Q: What does r²SCAN+rVV10 give for rhombohedral W4NiSi8P16 (space group R3m, No. 160)?
A: The bulk modulus is 83 GPa.

Task: estimate the DFT (r2SCAN) result for Tl2SiF6 (space group P63mc).
Answer: bulk modulus 29 GPa

Q: What does DFT-PBEsol give for Zr3N4 (space group R-3m)?
A: The bulk modulus is 199 GPa.
When Zr3N4 (cubic (c-Zr3N4), I-43d) is measured, the bulk modulus is 219 GPa.

Q: What does DFT (r2SCAN) give for CsCl-type TbMg?
A: The bulk modulus is 40 GPa.

Task: estimate the r²SCAN+U result for triclinic PrBi8Fe7(BO3)16 (space group P1, No. 1).
Answer: bulk modulus 137 GPa

Task: estimate the DFT (r2SCAN) result for tetragonal Mn2Fe2BSbAs (space group P4/m, No. 83).
Answer: bulk modulus 106 GPa

Task: estimate the DFT (r2SCAN) result for orthorhombic TiB (titanium boride) (space group Immm, No. 71).
Answer: bulk modulus 202 GPa

Task: estimate the r²SCAN+U result for Mg7Co2O9 (space group Cmmm).
Answer: bulk modulus 173 GPa

Q: What does DFT (r2SCAN) give for Rh2InSn2 (space group P-3m1)?
A: The bulk modulus is 130 GPa.

Q: What does r²SCAN+U give for tetragonal Ni18ThO20 (nickel thorium oxide) (space group P4/nmm, No. 129)?
A: The bulk modulus is 202 GPa.

Q: What does r²SCAN+U give for NiTi(BO3)2 (space group R-3)?
A: The bulk modulus is 181 GPa.

Q: What does DFT-PBEsol give for ZrMo3N6 (space group P63/mcm)?
A: The bulk modulus is 305 GPa.

Task: estimate the r²SCAN+rVV10 result for orthorhombic Na2HfGeO5 (space group Cmc2_1, No. 36).
Answer: bulk modulus 104 GPa

Q: What does DFT (r2SCAN) give for triclinic Zn8GaGe7N16 (space group P1, No. 1)?
A: The bulk modulus is 183 GPa.

Task: estimate the DFT (r2SCAN) result for orthorhombic Zr3NiBi7 intermetallic (space group Pnma, No. 62).
Answer: bulk modulus 81 GPa

Task: estimate the DFT (r2SCAN) result for hexagonal Y2AgAuO4 (yttrium silver gold oxide) (space group P-6m2, No. 187).
Answer: bulk modulus 120 GPa

Task: estimate the r²SCAN+rVV10 result for kyawthuite (BiSbO4).
Answer: bulk modulus 111 GPa

Q: What does r²SCAN+U give for monoclinic Al3VO6 (aluminum vanadium oxide) (space group C2/c, No. 15)?
A: The bulk modulus is 202 GPa.

Task: estimate the DFT (r2SCAN) result for orthorhombic Zn2OH(OH) (space group Cmc2_1, No. 36).
Answer: bulk modulus 53 GPa

Q: What does DFT (r2SCAN) give for orthorhombic HfZn16 intermetallic (space group Cmcm, No. 63)?
A: The bulk modulus is 95 GPa.

Task: estimate the DFT (r2SCAN) result for tetragonal MgAl2SnN4 (magnesium aluminum tin nitride) (space group P-42_1c, No. 114).
Answer: bulk modulus 166 GPa

Q: What does DFT (r2SCAN) give for BeAl2SiO6 (space group Cmcm)?
A: The bulk modulus is 218 GPa.

Task: estimate the DFT (r2SCAN) result for cubic Ra7Ba25O32 (radium barium oxide) (space group Pm-3m, No. 221).
Answer: bulk modulus 74 GPa

Task: estimate the DFT (r2SCAN) result for orthorhombic InGaO3 (indium gallium oxide) (space group Pnma, No. 62).
Answer: bulk modulus 204 GPa